When a Ga atom (bonded to 4 O at 1.83 to 1.89 Å) (the 3rd highest in coupling of 3 such) in amorphous 1:3:6 indium-gallium-zinc oxide (defect-free, quenched sample 5) is calculated with LAK on r2SCAN geometries (remark: such values missed their lab check; a learned potential made the glass; the sign means little, as η is near 1), the ⁷¹Ga QCC (C_Q) is -15.8 MHz.
We ran ωB97M-V//ωB97X-D3(BJ) on gas-phase ligand exchange between ScBr3 and SiCl(CH3)3 to form ScBr2Cl and SiBr(CH3)3 (remark: not checked against measurements; the saddle lies below the separated products) and found that its activation enthalpy ΔH‡ at 298 K for the singlet pathway from isolated reactants is -6.5 kJ/mol.
We ran harmonic transition-state theory on optB88-vdW//rev-vdW-DF2 on the reaction Cu(P(CH3)3)(Cp)* → Cu(P(CH3)3)* + (Cp)* on Al-terminated θ-CuAl2(001) precovered with 16.4 H per nm² (1.83 nm² cell) (remark: the same calculation in rev-vdW-DF2 missed its lab check on clean surfaces' barriers; the surface itself rearranges; the layer rearranges into a higher form than its reference, and a lower one may exist; the saddle has no imaginary mode on a rigid slab; may include a further rebuilding of the surface; may be too fast, as any rise to the separated fragments isn't counted) and found that its log10 of the forward rate coefficient in s⁻¹ at 200 °C is 12.9, its log10 of the forward rate coefficient in s⁻¹ at 300 °C is 13.1 and its log10 of the forward rate coefficient in s⁻¹ at 400 °C is 13.1.
When Pd_{Zn} in wurtzite ZnO in P63mc (charge +2, spin 1, about C3v symmetry, nucleus: Zn with 4 O at 1.94 to 2.01 Å, 3.37 Å from the atom with the most spin, mean of 6 alike) is calculated with r2SCAN on HSE06 geometries, the C_Q(⁶⁷Zn) is 16.6 MHz and the net spin within the atom's Voronoi cell is 0.014 electrons.
We ran LDA on r2SCAN+rVV10 geometries on a shorted capacitor of polar (Pca21) Hf0.5Zr0.5O2 (001) between Si-ended CoSi2(001) electrodes (8 cation planes thick, ordered alloy, fluorite-type CoSi2 strained to fit the film, abrupt single-domain model, polarization counted from cubic fluorite, with 1/2 O removed and 1/2 N added for each outermost cation at its top interface, at the bottom electrode) (remark: the same calculation in r2SCAN+rVV10 missed its lab check; the electrode is strained by up to 5.1%; includes any change in the interface's bonding) and found that its n-type Schottky barrier for P away from the electrode relative to P toward it is 0.02 eV.
We ran LDA on polar orthorhombic Hf0.5Zr0.5O2 (space group 29) with cation-site Er at 6.25% and compensating O vacancies on 1.56% of the O sublattice (clamped to the polar phase's (111) plane at +2% biaxial strain, in its own lowest orientation, one quasi-random Hf15Zr15Er2O63 cell) (remark: not checked against measurements) and found that its short lattice constant of the pseudocubic cell is 5.053 Å, its b_pc (a_pc ≤ b_pc ≤ c_pc) is 5.075 Å and its largest pseudocubic lattice parameter is 5.242 Å.
We ran harmonic transition-state theory on rev-vdW-DF2 on SiH3CH3(ads) → SiH2CH3(ads) + H(ads) on Mo3Si(110) (Si termination, C precoverage 11.1 nm⁻²) (1.35 nm² cell) (remark: this method missed its lab check on clean surfaces' barriers; the layer has a lower arrangement that the search missed; the surface itself rearranges; counts from the reactant's rearranged layer; may include a further rebuilding of the surface; any barrier to entering the layer is left out) and found that its log10 of the reactive sticking coefficient at 300 °C, neglecting site blocking by the layer is -4.2.
When a substrate-free layer, 1.19 nm thick, parallel to the (0001) plane of Co in P63/mmc (6 atomic layers, with 9.6 N atoms/nm² adsorbed in an ordered layer on the top face) is calculated with r2SCAN on rescaled PBEsol geometries, the largest atomic moment, m_max is 1.92 μ_B, the minimum atomic magnetic moment m_min (negative when opposite to the largest moment) is -0.04 μ_B and the signed sum of atomic magnetic moments in the 13-atom cell is 20.81 μ_B.
We ran GGA-PBEsol on atomic fluorine adsorbed on the (111) surface of Rh in Fm-3m (unreconstructed, with the B step (close-packed, with a triangular microfacet), on the vicinal (332) surface with terraces 12.3 Å wide, one F per 8.0 Å of step, with F in the terrace's middle, bonded to 2 Rh of the terrace) (remark: not checked against measurements; on a coarse k-mesh; may be a saddle) and found that its relative energy ΔE with respect to the preferred site in the middle of the terrace is 0.20 eV.
When Bi_5 on Ru(0001) with 1 ML of H in fcc hollows (lowest form found, unreacted with the surface) is calculated with RPBE (remark: the same calculation in r2SCAN+rVV10 missed its lab check; includes the adatoms' reaction with the surface's H; a larger cell may hold a lower, longer shape), the average adatom–adatom binding energy per atom of the cluster, isolated-adatom reference (positive = attractive) is -0.34 eV and the single-atom removal energy, referenced to an isolated adatom on the surface is -0.96 eV.
We ran r2SCAN+rVV10 on the etch step (*Si)3Si(OH) + H2O(g) + NH3(g) → (*Si)2Si(OH)2 + *SiH + NH3(g) (H2O breaking the Si-Si back bond, with NH3 as the proton's relay) on hydrogen-terminated silicon (111) with one Si-H bond per top-layer atom (1.15 nm² cell) (remark: the saddle covers only part of the step) and found that its zero-point contribution to the activation barrier measured from the adsorbed reactant is -0.09 eV and its zero-point correction to the barrier measured from the separated reactants is 0.09 eV.
We ran r²SCAN on an O atom (bonded to 4 Zn; 3.71 Å from the defect) at interstitial H (charge -1; as a hydroxyl; nearest metals Zn at 2.5 Å, Zn at 2.7 Å, In at 2.8 Å, Zn at 2.8 Å and In at 3.1 Å) in indium zinc oxide (amorphous, 1 In per 2 Zn) (remark: not checked against measurements; a learned potential made the glass; it may ionize in a larger cell; metals trap two of the electrons, and in HSE06 such forms are almost never as stable as charge +1; includes a lasting rearrangement of the glass; without the cell's charged background, about 0.2 eV higher per unit of positive charge; with the core hole its sign may differ) and found that its initial-state ΔBE(O 1s) vs. the O mean in the defect-free film is -0.01 eV and its change in the atom's initial-state O 1s binding energy on introducing the defect is 0.24 eV.
We ran B3LYP-D4/C-PCM on the second transition state in the aqueous cleavage of the Ge-Ge bond of GeH2(OH)-GeH3 (a cluster model of germanium) by water (helped by NH3) (3 further explicit waters, etchant at 1 mol/L, associative path; at this point: Ge-Ge breaks) and found that its germanium–germanium separation along the bond to the leaving group is 3.208 Å and its imaginary frequency (absolute value) is 60 cm⁻¹.
When an O atom (bonded to 3 In; 3.23 Å from the defect) at two interstitial H from a split H2 (charge 0; as one H on metal and a hydroxyl; the metals nearest to either H are In at 1.7 Å, Ga at 2.5 Å, In at 2.7 Å, In at 2.8 Å and In at 3.0 Å) in indium gallium oxide (amorphous, 2 In per 1 Ga) is calculated with LAK on r2SCAN geometries (remark: such values missed their lab check; a learned potential made the glass), the oxygen-17 quadrupolar coupling C_Q is 4.00 MHz.
When Ar_{i} in AlGa7As8 in F-43m (an ordered alloy, with the pure elements as reservoirs) is calculated with HSE06 (remark: a lower state may be missing; not checked against measurements), the formation energy with the Fermi level at midgap is 4.83 eV, the stable charge state q at midgap E_F is 0.00 e and the formation energy (charge 0, Fermi level at VBM) is 4.83 eV.
We ran r2SCAN on r2SCAN+rVV10 geometries on a C atom (bonded to 2 H and 2 C) of intact adsorbed EtCOOH on bare, unpassivated (-111) surface of the monoclinic polymorph of ZrO2 (coverage 0.75 per nm²) (remark: at best metastable, as a reacted form is lower; a bond of the surface opens) and found that its ground-state QTAIM charge of C is 0.03 e, its net Bader charge of the core-ionized carbon atom, core-hole charge included is -1.06 e and its gain in QTAIM electron population of the adsorbate due to the core hole (exaggerates the charge transfer) is 0.22.
When Ir on Si's site in beta-Si3N4 in P63/m (charge 0, spin 1/2, about Cs symmetry, nucleus: Ir with 5 N at 1.86 to 2.49 Å, part of the defect and with the most spin) is calculated with HSE06 (remark: transition-metal guests' couplings missed their lab check; much of the isotropic part may be the PAW potential's error; the PAW potential made test molecules' isotropic parts too large; the orbital term is left out, and may be large; the isotropic part lacks core polarization; in a test radical the isotropic part was over 25% off the all-electron value), the isotropic ¹⁹³Ir hyperfine coupling a is -49.5 MHz.
When an O atom (neighbours Ga at 1.86 Å (which has 4 O), Ga at 1.88 Å (4 O), Ga at 1.99 Å (5 O)) in amorphous Ga-Zn oxide (Ga:Zn = 1:1) (defect-free, quenched sample 6, 1 eV broadening, energy scale calibrated to ZnO's measured peak) is calculated with r2SCAN with a full core hole (remark: such values missed their lab check; a learned potential made the glass), the O K-edge absorption onset at a cross section of 0.25 Mb is 532.95 eV, the centre of gravity of the oxygen K-edge X-ray absorption spectrum over 528–548 eV is 538.63 eV and the O K-edge XAS peak position (only peak) is 535.3 eV.
We ran r2SCAN+rVV10//rev-vdW-DF2 on the overall reaction WCl5(g) + (5/3) (CH3)2NNH2(g) → W(s) + (5/3) CH3NCH2(g) + (5/6) N2(g) + 5 HCl(g) (remark: this method missed its lab check, putting depositions too far uphill) and found that its reaction energy from total electronic energies is 1.98 eV, its Δ_rG at 200 °C, p_i = 1 bar for every gas is -1.91 eV, its Δ_rG at 300 °C, p_i = 1 bar for every gas is -2.58 eV and its Δ_rG at 400 °C, p_i = 1 bar for every gas is -3.26 eV.
We ran r2SCAN+rVV10//rev-vdW-DF2 on SiCl2I2 adsorbed on the Co/Si termination of CoSi2(110) (remark: the same calculation in rev-vdW-DF2 missed its lab check on binding energies) and found that its harmonic free energy of adsorption at 10 Pa and 200 °C is 0.28 eV, its harmonic free energy of adsorption at 10 Pa and 300 °C is 0.54 eV and its harmonic free energy of adsorption at 10 Pa and 400 °C is 0.80 eV.
We ran PBEsol ΔSCF on r2SCAN+rVV10 geometries on an I atom (bonded to Si, and to 2 Ni of the surface) of intact adsorbed SiI4 on clean NiSi(010) (Pnma setting, b the shortest axis) (coverage 0.89 per nm²) (remark: its lab check passed, but had no case like this; the thin slab distorts; the surface is metastable, as it has a lower form; partly dissociated, with a bond stretched by over 18%; at best metastable, as a reacted form is lower) and found that its BE(I 3d5/2) relative to the Fermi edge with single-line experimental calibration is 619.52 eV.
We ran r²SCAN on an O atom (bonded to 2 In and 1 Ga; 3.05 Å from the defect) at interstitial H (charge -1; as H on metal; nearest metals In at 1.7 Å, In at 2.0 Å, In at 3.0 Å, In at 3.3 Å and In at 3.4 Å) in indium gallium oxide (amorphous, 3 In per 1 Ga) (remark: not checked against measurements; a learned potential made the glass; usually not the lowest form at this charge; without the cell's charged background, about 0.2 eV higher per unit of positive charge; with the core hole its sign may differ) and found that its initial-state ΔBE(O 1s) vs. the O mean in the defect-free film is -0.06 eV and its change in the atom's initial-state O 1s binding energy on introducing the defect is -0.06 eV.
We ran HSE06 on a Si_{Ge}-S_{Ge} pair in α-Ge (at the measured lattice, charge +1, spin 1/2, about Cs symmetry, nucleus: Ge with 3 Ge at 2.42 Å, with the most spin) and found that its net spin within the atom's Voronoi cell is 0.483 electrons, its local s-channel spin population (PAW-sphere projection) is 0.050 electrons, its atomic p spin population ρ_p (PAW sphere) is 0.227 electrons and its d-orbital spin population in the atom's PAW sphere is -0.001 electrons.
We ran r2SCAN+rVV10//rev-vdW-DF2 on Ni(CH2CHCH2)2* → Ni(CH2CHCH2)(CH2CCH2)* + H* on the Si-terminated NiSi2(111) surface with 5.2 CH2CHCH2/nm² preadsorbed (1.15 nm² cell) (remark: the same calculation in rev-vdW-DF2 missed its lab check on clean surfaces' barriers; the layer has a lower arrangement that the search missed; the surface itself rearranges; the search may have missed a lower arrangement of the layer) and found that its apparent activation energy relative to the gas-phase reactant is 1.75 eV.
When polar orthorhombic Hf0.75Zr0.25O2 (space group 29) with cation-site Sc at 6.25% and compensating O vacancies on 1.56% of the O sublattice (stress-free, one quasi-random Hf23Zr7Sc2O63 cell, uniform polarization reversal with oxygen crossing the cation planes, through Pbcm) is calculated with r2SCAN+rVV10, the transition-state volume per cation is 32.61 Å^3 and the computed electronic band gap (at the transition state) is 3.80 eV.
We ran binary-encounter-Bethe (BEB) theory on G0W0 levels//ωB97X-D3(BJ) on gaseous HfF(OH)3 (name: fluorotrihydroxohafnium) (remark: not checked against measurements) and found that its electron-impact ionisation rate coefficient for Maxwellian electrons at kT = 2 eV is 1.3e-16 m³/s, its electron-impact ionisation rate coefficient for Maxwellian electrons at kT = 3 eV is 1.4e-15 m³/s, its electron-impact ionisation rate coefficient for Maxwellian electrons at kT = 5 eV is 1.1e-14 m³/s and its electron-impact ionisation rate coefficient for Maxwellian electrons at kT = 10 eV is 6.6e-14 m³/s.
When an O vacancy with added N (charge +1; 7.0 Å into the amorphous In3GaZn2O8 from the interface; nearest its centre are N at 0.0 Å, O at 1.5 Å and In at 2.2 Å) in a stack of non-crystalline Al2O3 layer over a non-crystalline In3GaZn2O8 underlayer is calculated with PBEsol on HSE06 geometries (remark: atoms' shifts narrowly missed their lab check; one small model of the interface; includes a wider rearrangement of the stack), the initial-state O 1s core-level shift (CLS) in binding energy due to the defect for a single atom at 3.4 Å from its centre (3rd highest in value of 3 inequivalent sites there) is 0.12 eV, the defect-induced chemical shift of the oxygen 1s binding energy (initial state, one atom, 2nd highest value among 3 environments at 3.4 Å from the defect centre) is 0.32 eV and the initial-state ΔBE(O 1s) due to the defect (single atom, highest ΔBE of 3 site types 3.4 Å from defect center) is 0.44 eV.
When an H atom (neighbours Ga at 1.63 Å (which has 4 O), In at 2.24 Å (5 O); nearest O at 2.49 and 2.52 Å) at an O vacancy with one H 4.1 Å away (charge -1; as H on metal; the missing O was bonded to 2 Ga and 1 Zn; the metals nearest to the vacant site are In at 2.0 Å, In at 2.1 Å, In at 2.4 Å, Ga at 2.8 Å and Ga at 3.5 Å) in InGaZnO4 in the amorphous phase is calculated with HSE06 on r2SCAN geometries (remark: such values missed their lab check, which had only other elements; a learned potential made the glass; it may ionize in a larger cell; metals trap two of the electrons, and in HSE06 such forms are almost never as stable as charge +1), the nuclear quadrupole coupling constant C_Q of ²H is 0.049 MHz and the EFG tensor asymmetry is 0.26.
We ran LAK on r2SCAN geometries on a Ga atom (bonded to 4 O at 1.84 to 1.89 Å) in amorphous Ga2O3 (defect-free, quenched sample 5) (remark: such values missed their lab check; a learned potential made the glass) and found that its ⁷¹Ga QCC (C_Q) is -13.6 MHz.
We ran r2SCAN+rVV10 on wurtzite ZnO with Be on 25% of the cation sites ((0001) film at -1% biaxial strain, one quasi-random Zn36Be12O48 cell, uniform polarization reversal through the layered hexagonal structure) and found that its transition-state volume per cation is 20.84 Å^3, its axial ratio c/a at the transition state is 1.683 and its computed electronic band gap (at the transition state) is 2.07 eV.
We ran r²SCAN on a F_{O}-Ca_{La} pair in rhombohedral AlLaO3 (charge 0) (remark: such values missed their lab check, which had only other elements) and found that its initial-state Al 2p BE shift vs. the perfect crystal (avg. of 2 atoms, 2.5 Å from defect center) is 0.24 eV.
We ran LDA on 6-layer WSe2 in AbA BcB CaC BcB CaC BcB stacking (sites lettered from the bottom, anions in capitals) (remark: not checked against measurements) and found that its valence band maximum with respect to the top-surface vacuum level is -5.022 eV and its vacuum-aligned CBM (top-side vacuum reference) is -4.070 eV.